Simulation summary

BaAs2 (Pc), interstitial H by HSE06 hybrid DFT -> transition level ε(+/0) measured from the VBM 0.80 eV, transition level ε(+/0) measured down from the CBM 0.03 eV, transition level ε(0/-) measured from the VBM 0.80 eV, transition level ε(0/-) measured down from the CBM 0.02 eV